r2SCAN+rVV10 predicts that a (1 0 1)-oriented L10 NiPt surface has a surface energy σ of 2.15 J/m².
r2SCAN gives AgCuGa2Se4 (space group I-4) a heat of formation of -0.55 eV/atom.
isotropic Eliashberg theory in r2SCAN gives SrLa2Ga6 (space group P6/mmm) a T_c (isotropic Migdal–Eliashberg) of 2.7 K.
r2SCAN gives ErBiO3 (space group Pnma) (temperature: 300) a largest principal value of the r2SCAN BTE lattice thermal conductivity tensor at 300 K of 5.16 W/(m·K), a κ_L (avg., isotopically pure, 300 K, r2SCAN-BTE) of 4.87 W/(m·K), a relative weight of four-phonon processes in the scattering of heat-conducting phonons at 300 K (r2SCAN Boltzmann transport) of 8.5 %, a Λ at κ_cum/κ_L = 0.5 (r2SCAN phonon BTE, 300 K) of 23.7 nm, an a-axis lattice thermal conductivity at 300 K (r2SCAN, phonon BTE) of 4.81 W/(m·K) and a r2SCAN lattice thermal conductivity κ_L in the b direction at 300 K from the phonon Boltzmann equation of 4.57 W/(m·K).